Formula & Space group & Case & Theory & Remark & Result \\
\hline
O$_3$PtZn & R3c & - & DFT (r2SCAN) & - & shear modulus G 85 GPa; tensile modulus 225 GPa \\
Bi2GaO5 & C2/c & (111) surface & DFT (r2SCAN) & perhaps lowered by a distortion & specific surface energy 0.54 J/m² \\
Mg$_2$SSe & Pna2$_1$ & - & DFT (r2SCAN) & - & r2SCAN phonon thermal conductivity in the a direction at 300 K from Boltzmann transport theory 11.09 W m⁻¹ K⁻¹; κ$_L$ along b at 300 K (r2SCAN, phonon BTE) 10.77 W m⁻¹ K⁻¹; c-axis phonon thermal conductivity κ$_{ph}$ at T = 300 K (Boltzmann transport equation, r²SCAN meta-GGA) 12.13 W m⁻¹ K⁻¹; phonon mean free path at 50% cumulative lattice thermal conductivity at 300 K (BTE, r2SCAN) 110.4 nm; average LTC at 300 K excluding isotope scattering, from r2SCAN Boltzmann transport calculations 11.89 W m⁻¹ K⁻¹; relative weight of four-phonon processes in the scattering of heat-conducting phonons at 300 K (r2SCAN Boltzmann transport) 9.2 % \\
L10 InMg & - & spin-orbit: if heavy & DFT (r2SCAN) & - & phonon-limited resistivity at 300 K along the most conductive direction (r2SCAN, with any spin-orbit correction) 5.10 μΩ-cm; resistivity anisotropy ρ$_{max}$/ρ$_{min}$ (r2SCAN, with any spin-orbit correction) 1.22; electrical resistivity due to phonon scattering at 77 K in the Ziman approximation, using r2SCAN with any correction for spin-orbit interaction 1.09 μΩ-cm; relative increase in electron-phonon resistivity with temperature at 300 K in r²SCAN (spin-orbit correction included, if any) 0.347 % per K; Drude transport lifetime τ$_{tr}$ at T = 300 K 9.7 fs; Drude plasma frequency calculated with r2SCAN 9.63 eV \\
Ge$_2$PbSnTe$_4$ & R3m & - & r2SCAN+rVV10 & - & density 6.79 g/cm3; energy relative to competing phases 39 meV/atom; cohesive energy per atom 3.28 eV atom⁻¹ \\
B$_4$MoNi$_2$Ta$_2$Tc & Pmm2 & - & DFT (r2SCAN) & - & formation energy from the elements -0.64 eV atom⁻¹ \\
Al$_5$CuRe$_8$ & P4/mmm & - & DFT (r2SCAN) & - & shear modulus G 143 GPa; tensile modulus 361 GPa \\
Br$_3$F$_{13}$Sr$_2$ & P-1 & - & PBE0 & - & ion-clamped dielectric constant 2.06; min. optical phonon freq. (Γ point) 32 cm-1; highest Γ-point phonon frequency including LO–TO splitting 657 cm-1 \\
MoO3 & P-1 & - & DFT (r2SCAN) & - & total magnetic moment per atom 0.00 Bohr magnetons per atom \\
Pd3S & Cmcm & - & linear response in r2SCAN & - & electron-phonon coupling constant λ 0.20 \\
As$_2$MgSi & P-4m2 & - & DFT (r2SCAN) & - & cell volume per atom 23.3 A^3/atom \\
Co2AlSi2 & P3m1 & (10-12) surface, no spin & DFT (r2SCAN) & - & specific surface energy 2.06 J/m² \\
N$_4$Tb$_5$Y & P-3m1 & - & DFT-PBEsol & - & shear modulus G 48 GPa; tensile modulus 125 GPa \\
CuNaO & Cmme & (010) surface plane & DFT (r2SCAN) & - & specific surface energy 0.52 J/m² \\
N$_6$Nb$_2$Sc$_3$Zr & Cmcm & - & DFT-PBEsol & - & density 6.32 g/cm3; energy relative to competing phases 36 meV/atom; total DOS at the Fermi energy 0.29 per eV per atom \\
InNi$_2$P & Pmmn & - & DFT-PBEsol & - & bulk modulus B$_0$ 135 GPa \\
B$_9$Cd$_2$N$_9$ & P-1 & - & DFT (r2SCAN) & - & reflectivity difference ΔR between polarisations at λ = 633 nm 26 points \\
Ge$_3$Ni$_5$ & P6$_3$/mcm & - & DFT (r2SCAN) & - & pressure coefficient dν/dP of the highest optical mode at Γ 5.56 cm⁻¹ per GPa; Gruneisen parameter of the highest-frequency Gamma-point phonon 2.39; pressure coefficient of the highest-frequency Raman mode 3.27 cm⁻¹ per GPa; lowest mode Grüneisen parameter among Γ-point phonons above 50 cm⁻¹ -1.35; hydrostatic bulk modulus 145 GPa; highest Γ-point phonon frequency without LO–TO splitting 339 cm-1 \\
LiO$_3$ & Imm2 & - & DFT (r2SCAN) & - & max. atomic moment 0.28 Bohr magnetons; μ_0M_s 0.00 T \\
HgGaAlGeAs4 & Pc & - & DFT (r2SCAN) & - & shear modulus G 38 GPa; tensile modulus 97 GPa \\
Cu$_6$Mg$_2$Si$_3$ & Ibam & - & DFT (r2SCAN) & - & transport spin polarisation P$_t$ (negative for minority spin) 0.00 %; lowest plasma frequency ω$_p$ along any direction 3.68 eV; free-carrier plasma frequency along the direction where it is highest 3.95 eV; ρ$_{0λ}$ 19.7 10⁻¹⁶ Ω m²; ρ$_{0λ}$ along the optimal transport axis 19.2 10⁻¹⁶ Ω m²; highest ρλ among the transport axes 20.2 10⁻¹⁶ Ω m² \\
AlHf6N4 & P63/mmc & - & DFT (r2SCAN) & - & shear modulus G 147 GPa; tensile modulus 357 GPa \\
HKN$_3$ & P1 & - & HSE06, of the electrons alone, at long wavelengths & - & real part of the refractive index 1.456; refractive index anisotropy (Δn) 0.288 \\
Hf2TiRhIr2BiSb2 & I-4m2 & - & DFT (r2SCAN) & - & bulk modulus B$_0$ 158 GPa \\
Hg$_2$Pt & P4/mmm & (101) surface plane & DFT-PBEsol & - & specific surface energy 0.89 J/m² \\
O$_6$Ta$_2$Zn & P-3 & - & HSE06, of the electrons alone, at long wavelengths & - & refractive index anisotropy (Δn) 0.296; real part of the refractive index 2.081 \\
HfO$_7$Ta$_2$ & Pnna & - & DFT (r2SCAN) & - & density 8.87 g/cm3; energy relative to competing phases 33 meV/atom; cohesive energy per atom 7.49 eV atom⁻¹ \\
Y3InCN & P63mc & spin-orbit: if heavy & r2SCAN with the coupling to phonons & - & r2SCAN electronic specific heat coefficient γ, including any spin-orbit correction 10.44 mJ/(mol K²) \\
C$_4$OScTi$_4$ & I4/m & - & DFT (r2SCAN) & - & total magnetic moment per atom 0.00 Bohr magnetons per atom \\
Ba$_2$HgTe$_3$ & Pnma & (001) surface plane & DFT (r2SCAN) & - & specific surface energy 0.28 J/m² \\
MgTa7O12 & R3 & - & PBEsol, from the Fermi surface & - & mean intraband plasma frequency 0.86 eV \\
CaSO4 & P21/c & - & hybrid DFT (HSE06) & - & calculated band gap 7.94 eV \\